At the r2SCAN+U+rVV10 level, Bi2NiMn2O8 (space group C2/m) shows a ΔEf of -1.6 eV per atom.
At the HSE06 hybrid DFT level, beryllium carbide (space group Fm-3m, No. 225) shows a calculated minimum direct band gap of 5.14 eV.
According to r2SCAN+U, Mn4O7 (space group R-3, No. 148) has a density of 4.48 g/cc.
According to r2SCAN meta-GGA, lithium tetrasilicate (space group C2/c, No. 15) has a bulk elastic modulus of 65 GPa.
According to r2SCAN+rVV10, Ta17Se3S4 (space group C2/m, No. 12) has a density of 13.46 g/cc, a formation energy ΔEcp relative to the most competing phases of 58 meV/atom, an E_coh of 7.28 eV per atom and a density of states at the Fermi level of 0.52 per eV per atom.
At the r2SCAN+rVV10 level, interstitial Cu in Li10PbHg5Sn4Te20 (space group I-4) shows a change in total magnetization of the cell upon insertion of one Cu atom of 0.00 Bohr magnetons.
According to r2SCAN meta-GGA, the (110) tantalum pentoxide surface (space group I4/mmm, No. 139) (on: cation) has an Ead of H2O on a metal(loid) cation of -0.74 eV, an Ead of NH3 on a metal(loid) cation of -0.98 eV and a H2O adsorption energy minus NH3 adsorption energy on a metal/metalloid cation of 0.24 eV.
According to r2SCAN meta-GGA, NiCuAl3 (space group P-3m1, No. 164) has a bulk elastic modulus of 129 GPa.